Calculated properties

Ba3Mg4O7 in Immm by HSE06 hybrid DFT (remark: doubtful: it includes the strain energy of another functional's geometry) → heat of formation -2.20 eV atom⁻¹
Hf<sub>3</sub>N<sub>4</sub>V in P-6m2, #187, on the lattice of Hf3NbN4 by r2SCAN+SOC → density of electronic states g(E) within roughly 0.2 eV on either side of the Fermi level 0.503 states/eV per atom
CuAu-ordered Al<sub>0.5</sub>Ga<sub>0.5</sub>N in P-4m2, #115 by PET-OMat-S (machine-learned potential) → heat of formation -0.98 eV atom⁻¹
BaGa<sub>2</sub>GeIn in Imm2, #44 by GGA-PBEsol (remark: without LO-TO splitting) → highest-frequency Γ mode without LO–TO splitting 208 cm⁻¹
I<sub>4</sub>K<sub>2</sub>RbTl in P2/m, #10 by vdW-DF-cx → volume 45.1 Å3/atom
CsO<sub>4</sub>Rb<sub>2</sub>Tc in I-4, #82 by GGA-PBEsol → minimum optical phonon frequency ω<sub>min</sub> at the Γ point (imaginary modes negative) 45.64 cm⁻¹
Sc2RuNi in P4/mmm by AM05 → heat of formation -0.53 eV atom⁻¹
CClO<sub>2</sub>Sn in C2/m, #12 by SevenNet-0 (machine-learned potential) → heat of formation -1.21 eV atom⁻¹